Simulation summary

crystal	space group	case	method	result
BiSn2Cu3	P6_3/mmc, hexagonal	-	r2SCAN	volume 19.6 Å³/atom
TaNb2Mo3	Amm2	-	r2SCAN	lattice constant a 4.588 Å; lattice constant b 3.213 Å; lattice constant c 13.58 Å; density 10.86 g/cm³; mean distance to the nearest neighbour 2.731 Å; shortest distance between two atoms 2.696 Å
Ag5Pd6Mg	Cmmm, orthorhombic	(010)-oriented surface, 6.0-Å-thick slab	HSE06	calculated band gap 0.00 eV
InZn4Ag3La2	P-4m2, tetragonal	La_Zn^0 center (site 1 of 3), supercell size: 30 atoms	r2SCAN+D4+SOC	density of states within about 0.4 eV of the Fermi level 0.629 states/eV per atom